At the r²SCAN+rVV10 level, KMnPu₂Se₄ (Cmcm, #63) shows a size of the spin moment per manganese atom with spin-orbit interaction included of 4.05 Bohr magnetons, a size of the spin moment per plutonium atom with spin-orbit interaction included of 4.78 Bohr magnetons and a total spin magnetization with SOC of 5.69 μB per formula unit.
At the r²SCAN+rVV10 level, RbLiNpBr₆ (P3̄1c, #163) shows a size of the spin moment per neptunium atom with spin-orbit interaction included of 2.82 Bohr magnetons.
At the r²SCAN+rVV10 level, Ru2Re(NH3)10Cl10 (C2/m) shows a size of the spin moment per ruthenium atom with spin-orbit interaction included of 0.66 Bohr magnetons and a size of the spin moment per rhenium atom with spin-orbit interaction included of 1.76 Bohr magnetons.
According to DFT (r2SCAN), Ag₂Cr₂SnS₆ (C2/m, #12) has a size of the spin moment per chromium atom with spin-orbit interaction included of 2.72 Bohr magnetons.
According to r²SCAN+U, AcCr(PO₄)₂ (P3̄, #147) has a size of the spin moment per chromium atom with spin-orbit interaction included of 2.43 Bohr magnetons and a total spin magnetization with SOC of 3.00 μB per formula unit.
At the DFT (r2SCAN) level, Ra₂LaCu₂TaO₈ (P4/mmm, #123) shows a size of the spin moment per copper atom with spin-orbit interaction included of 0.50 Bohr magnetons.
At the r²SCAN+U level, RbHg₂UI₆ (R3̄, #148) shows a size of the spin moment per uranium atom with spin-orbit interaction included of 1.42 Bohr magnetons.
At the r²SCAN+U level, KPbNiF6 (P312) shows a size of the spin moment per lead atom with spin-orbit interaction included of 0.17 Bohr magnetons and a size of the spin moment per nickel atom with spin-orbit interaction included of 1.78 Bohr magnetons.
At the DFT (r2SCAN) level, Co₃Ir₅ (Cmmm, #65) shows a size of the spin moment per cobalt atom with spin-orbit interaction included of 1.98 Bohr magnetons.
At the DFT (r2SCAN) level, MnRhPt₆ (Fm3̄m, #225) shows a size of the spin moment per manganese atom with spin-orbit interaction included of 4.15 Bohr magnetons.
According to r²SCAN+rVV10, TlCuNpSe₃ (Cmcm, #63) has a size of the spin moment per neptunium atom with spin-orbit interaction included of 2.91 Bohr magnetons.
According to r²SCAN+U, Cs3Cu2HgF9 (C2) has a size of the spin moment per copper atom with spin-orbit interaction included of 0.78 Bohr magnetons.
At the r²SCAN+U+rVV10 level, MnNpBr₆ (R3̄, #148) shows a size of the spin moment per manganese atom with spin-orbit interaction included of 4.54 Bohr magnetons, a size of the spin moment per neptunium atom with spin-orbit interaction included of 2.89 Bohr magnetons and a total spin magnetization with SOC of 7.88 μB per formula unit.
According to r²SCAN+rVV10, CsPaTe₂ (R3̄m, #166) has a size of the spin moment per protactinium atom with spin-orbit interaction included of 1.37 Bohr magnetons.
According to r²SCAN+rVV10, EuPtBr₆ (C2/c, #15) has a size of the spin moment per europium atom with spin-orbit interaction included of 6.74 Bohr magnetons and a total spin magnetization with SOC of 6.90 μB per formula unit.
At the r²SCAN+U level, TlNpPuO6 (C2/m) shows a size of the spin moment per neptunium atom with spin-orbit interaction included of 0.90 Bohr magnetons, a size of the spin moment per plutonium atom with spin-orbit interaction included of 2.52 Bohr magnetons and a total spin magnetization with SOC of 2.85 μB per formula unit.
According to r²SCAN+rVV10, KLiPaCl6 (P-31c) has a size of the spin moment per protactinium atom with spin-orbit interaction included of 0.86 Bohr magnetons and a total spin magnetization with SOC of 0.93 μB per formula unit.
According to r²SCAN+rVV10, K₃Pu₂HfSe₆ (C2/m, #12) has a size of the spin moment per plutonium atom with spin-orbit interaction included of 4.85 Bohr magnetons, a size of the spin moment per hafnium atom with spin-orbit interaction included of 0.16 Bohr magnetons and a total spin magnetization with SOC of 10.68 μB per formula unit.
According to r²SCAN+rVV10, Tl₄CrPu₃S₈ (R3̄m, #166) has a size of the spin moment per chromium atom with spin-orbit interaction included of 3.08 Bohr magnetons, a size of the spin moment per plutonium atom with spin-orbit interaction included of 4.46 Bohr magnetons and a total spin magnetization with SOC of 17.53 μB per formula unit.
At the DFT (r2SCAN) level, CrRh2Pt8 (C2/m) shows a size of the spin moment per chromium atom with spin-orbit interaction included of 3.00 Bohr magnetons, a size of the spin moment per rhodium atom with spin-orbit interaction included of 0.77 Bohr magnetons, a size of the spin moment per platinum atom with spin-orbit interaction included of 0.21 Bohr magnetons and a total spin magnetization with SOC of 0.02 μB per formula unit.
According to r²SCAN+U, Li₃Ni₂SbO₆ (C2/m, #12) has a size of the spin moment per nickel atom with spin-orbit interaction included of 1.68 Bohr magnetons.
According to r²SCAN+U+rVV10, Fr₃FeCl₅ (I4/mcm, #140) has a size of the spin moment per iron atom with spin-orbit interaction included of 3.48 Bohr magnetons and a total spin magnetization with SOC of 4.00 μB per formula unit.
At the r²SCAN+rVV10 level, NaPb2CeS4 (P2/m) shows a size of the spin moment per cerium atom with spin-orbit interaction included of 0.94 Bohr magnetons.
According to DFT (r2SCAN), Li2PbNpSe4 (P2/m) has a size of the spin moment per neptunium atom with spin-orbit interaction included of 2.92 Bohr magnetons.
At the r²SCAN+U level, Rb2SrNp2O7 (I4/mmm) shows a size of the spin moment per neptunium atom with spin-orbit interaction included of 1.63 Bohr magnetons.
According to DFT (r2SCAN), Tl₂MnTi₂S₆ (C2/m, #12) has a size of the spin moment per manganese atom with spin-orbit interaction included of 4.21 Bohr magnetons and a total spin magnetization with SOC of 4.99 μB per formula unit.
At the DFT (r2SCAN) level, Na₂Sc₂NpS₆ (C2/m, #12) shows a size of the spin moment per neptunium atom with spin-orbit interaction included of 2.75 Bohr magnetons.
According to DFT (r2SCAN), HfWMn₄ (F4̄3m, #216) has a size of the spin moment per manganese atom with spin-orbit interaction included of 2.99 Bohr magnetons.
At the DFT (r2SCAN) level, HfFe₄Pd (F4̄3m, #216) shows a size of the spin moment per hafnium atom with spin-orbit interaction included of 0.43 Bohr magnetons, a size of the spin moment per iron atom with spin-orbit interaction included of 2.68 Bohr magnetons, a size of the spin moment per palladium atom with spin-orbit interaction included of 0.30 Bohr magnetons and a total spin magnetization with SOC of 9.88 μB per formula unit.
At the r²SCAN+rVV10 level, OsOF₅ (Pnma, #62) shows a size of the spin moment per osmium atom with spin-orbit interaction included of 0.35 Bohr magnetons and a total spin magnetization with SOC of 0.96 μB per formula unit.
According to DFT (r2SCAN), TlIrIO6 (P312) has a size of the spin moment per iridium atom with spin-orbit interaction included of 0.40 Bohr magnetons.
According to DFT (r2SCAN), Ti₃Co₂Pt (P4/mmm, #123) has a size of the spin moment per cobalt atom with spin-orbit interaction included of 1.57 Bohr magnetons and a total spin magnetization with SOC of 2.86 μB per formula unit.